{"formula": "TiPd₃Be₂", "sg": "P4/mmm, No. 123", "xc": "r²SCAN", "interband ε2 (3 eV)": 14, "interband ε2 (5 eV)": 7.7}
{"formula": "LiCa₂CoN₂", "sg": "P4₂/mnm, No. 136", "xc": "r²SCAN", "formation energy [eV per atom]": -0.79}
{"formula": "MoCrAs₄", "sg": "Cm, No. 8", "xc": "HSE", "calculated band gap [eV]": 0.00}
{"formula": "RbLiMgBr₄", "sg": "P2₁/m, No. 11", "xc": "r2SCAN+rVV10", "formation energy [eV per atom]": -1.75}
{"formula": "Co₃Ir", "sg": "Pm-3m, No. 221", "xc": "r²SCAN", "unscreened plasma energy of free electrons [eV]": 6.85, "lowest plasmon [eV]": 21.93, "plasmonic quality −ε1/ε2 at 633 nm": 0.26, "sunlight absorbed by an opaque piece [%]": 31, "daylight through a 10 nm film [%]": 15, "mean interband ε2 from 800 to 2500 nm": 36}
{"formula": "Y₄GaPS₂", "sg": "P2/m, No. 10", "xc": "r²SCAN", "elastic constant (C46) [GPa]": 20.2}
{"formula": "Y2Rh4AlGe3", "sg": "P-4m2", "xc": "r²SCAN", "reflectance (450 nm) [%]": 47, "reflectance (550 nm) [%]": 47, "reflectance (633 nm) [%]": 53, "reflectance (650 nm) [%]": 53}
{"formula": "BaGa₄Se₇", "sg": "Pc, No. 7", "xc": "r2SCAN+rVV10", "electron mass (at 3° from a) [m_e]": 0.15, "electron mass (along b) [m_e]": 0.28, "electron mass (at 3° from the normal to the ab plane) [m_e]": 0.37}
{"formula": "TlMnZrF7", "sg": "Cmcm", "xc": "HSE", "calculated least direct gap [eV]": 5.75, "calculated band gap with spin-orbit coupling [eV]": 5.45}
{"formula": "PtSnO₄", "sg": "Cmmm, No. 65", "xc": "r2SCAN shifted to the HSE06 gap", "calculated onset above band gap [eV]": 1.42, "onset of direct absorption at 10 per μm [eV]": 3.85, "direct absorption at 589 nm [per μm]": 0.0093, "efficiency of an ideal solar cell 0.5 μm thick by direct absorption [%]": 2.9}
{"formula": "MnPd₄In₃", "sg": "P4/mmm, No. 123", "xc": "r²SCAN", "quadrupole coupling size (Pd) [MHz]": 10.8, "highest NQR line (Pd) [MHz]": 3.00}
{"formula": "Sr₂IrSn₆", "sg": "Amm2, No. 38", "xc": "r²SCAN", "nearest neighbours (Ir–Sn) [Å]": 2.60, "nearest neighbours (Sn–Sn) [Å]": 2.84, "nearest neighbours (Sr–Sn) [Å]": 3.43}
{"formula": "Mo₂PtC", "sg": "P-3m1, No. 164", "xc": "r²SCAN", "interband ε2 (0.5 eV)": 48, "interband ε2 (0.75 eV)": 44, "interband ε2 (1 eV)": 39, "interband ε2 (1.25 eV)": 40, "interband ε2 (1.5 eV)": 35, "interband ε2 (2 eV)": 23}
{"formula": "ZrBeCd", "sg": "Cmcm", "xc": "r²SCAN", "mean Bader basin volume (Zr) [Å³]": 16.5, "mean Bader basin volume (Be) [Å³]": 8.8, "mean Bader basin volume (Cd) [Å³]": 24.1}
{"formula": "LiPuAg2Sb2", "sg": "P-3m1", "xc": "r²SCAN", "magnetic moment [μB per atom]": 0.00}
{"formula": "Sc2HfCu4Si4", "sg": "Immm", "xc": "r²SCAN", "elastic constant (C44) [GPa]": 91.4, "elastic constant (C55) [GPa]": 81.1, "elastic constant (C66) [GPa]": 118}